First-principles data

crystal & system & theory & remark & result \\
\hline
vitreous LaAlO$_{3}$ & reaction Al-O + H2O → Al-OH + H-O of one molecule with one Al-O bond, at one 1.73 Å bond picked as typical, with the attacked Al bonded to 4 O, and the leaving O to 2 Al and 2 La at angles of 84°, 118° and 131° to the bond, with the molecule beside it, before it reacts & r2SCAN+rVV10 & a learned potential made the glass; other bonds change too & Bader atomic charge Q of the attacked aluminum centre 2.46 e; atoms-in-molecules (AIM) net charge of the leaving oxygen -1.61 e; Bader charge on the O atom of the molecule -1.37 e; Bader charge on the transferred H atom 0.64 e \\
vitreous Zr$_{2}$Al$_{2}$O$_{7}$ & reaction Al-O + H2 → Al-H + H-O of one molecule with one Al-O bond, at one 1.86 Å bond picked for a low transition state, with the attacked Al bonded to 5 O, and the leaving O to 2 Al and 2 Zr at angles of 90°, 132° and 140° to the bond, with the molecule beside it, before it reacts & r2SCAN+rVV10 & a learned potential made the glass & Bader atomic charge Q of the attacked aluminum centre 2.50 e; atoms-in-molecules (AIM) net charge of the leaving oxygen -1.52 e; q$_{Bader}$(attacking H of the molecule) -0.14 e; Bader charge on the transferred H atom 0.08 e \\
vitreous Al$_{3}$O$_{3}$N & reaction Al-N + HCl → Al-Cl + H-N of one molecule with one Al-N bond, at one 1.89 Å bond picked as typical, with the attacked Al bonded to 2 O and 2 N, and the leaving N to 4 Al at angles of 95°, 105° and 127° to the bond, before the molecule comes & r2SCAN+rVV10 & a learned potential made the glass & Bader atomic charge Q of the attacked aluminum centre 2.44 e; atoms-in-molecules (AIM) net charge of the leaving nitrogen -2.39 e \\